Simulation summary

| Compound | Space group | System | Functional | Remark | Result |
|---|---|---|---|---|---|
| Ba2CrMnO14P4 | P1 | - | DFT-HSE06 | - | maximum local spin moment 4.606 μB; alloy formation enthalpy from the P-1 parent compounds BaCrP2O7 and BaMnP2O7 1.899 meV per atom |
| Br2CoF2K2 | C2/m | - | LDA+U | - | maximum local spin moment 2.660 μB |
| Cu2CoGeS4 | I-42m | - | AK13 | not the ground state | maximum local spin moment 2.386 μB |
| clinopyroxene CaFeGe2O6(0 0 1) surface | - | 5.2 Å film | DFT-r2SCAN | - | maximum local spin moment 3.493 μB |
| BaBiFMg | P4/nmm | Ag_Mg, 1 in 8 | SCAN+rVV10 | - | maximum local spin moment 0.091 μB |
| RbCrVCl6 | - | (11-20) film, about 9 Å thick, with F for the outermost Cl | DFT-r2SCAN | - | maximum local spin moment 2.944 μB |
| MnSn4Te5(1 1 0) surface | I4 | 13.8 Å film | DFT-PBEsol | not the ground state | maximum local spin moment 4.276 μB |
| alpha-PbO | P4/nmm | Ru substituting for Pb, 1 in 16 | DFT-HSE06 | doubtful: differences from other cells or methods may come from unequal k-meshes, smearings or other settings | maximum local spin moment 1.385 μB |
| BaHIS | P63mc | V_H^0, 32-atom cell | DFT-HSE06 | doubtful: differences from other cells or methods may come from unequal k-meshes, smearings or other settings | maximum local spin moment 0.811 μB |
| NiSe2O5 | C2/c | - | BEEF-vdW | - | maximum local spin moment 1.588 μB |
| Cr2FeO8Sr | P-3m1 | V_O^0 (1-fold site), 36-atom cell | r²SCAN+rVV10 | - | maximum local spin moment 3.755 μB |
| CrCuO3SSr2 | P4/nmm | - | DFT-HSE06 | - | maximum local spin moment 2.483 μB |
| NaNiO2(1 0 0) surface | Pmmn | 4.2 Å film | r²SCAN+rVV10 | - | maximum local spin moment 1.552 μB |
| orthorhombic CuGeO3 | Pmma | - | optB86b-vdW+U | not the ground state | maximum local spin moment 0.761 μB |
| ilmenite-type Cl3MnNa | - | - | DFT-PBEsol | - | maximum local spin moment 4.446 μB |
| Rb2NaMnO4 | P21/m | (010) surface, 8.9 Å film | r²SCAN+rVV10 | - | maximum local spin moment 1.535 μB |
| Cs2NpBr6 | Fm-3m | (111) surface, 19.0 Å film | DFT-r2SCAN | - | maximum local spin moment 3.183 μB |
| Ca2Mn2O2SSe | P1 | - | WC | - | maximum local spin moment 4.310 μB |
| Cl6FeFr2Na | Fm-3m | - | optPBE-vdW | - | maximum local spin moment 3.855 μB |
| alpha-Cu3O8V2(0 0 1) surface | P-1 | 12.1 Å film | DFT-r2SCAN | - | maximum local spin moment 0.695 μB |
| Ba4OBr6 | P63mc | Y substituting for Ba (10-fold site), 1 in 16 | DFT-PBEsol | doubtful: two programs disagree under PBEsol | maximum local spin moment 0.110 μB |
| C2CdFeO6 | R-3 | - | rSCAN | - | maximum local spin moment 3.691 μB |
| AuF6Fe | P-1 | - | r²SCAN+rVV10 | - | maximum local spin moment 4.164 μB |
| K2MoO3S | C2/m | Mo_i^0, 28-atom cell | DFT-HSE06 | doubtful: two programs disagree under PBEsol | maximum local spin moment 1.262 μB |